{"formula": "RbLiTeBr4Cl2", "sg": "C2", "case": "cell parameters taken from CsLiTeBr4Cl2", "xc": "MGGAC", "electron band mass [m₀]": 2.12}
{"formula": "CsAlSe2", "sg": "C2/c", "case": "cell parameters taken from CsGaSe2", "xc": "DFT-HSE06", "electron band mass [m₀]": 0.28}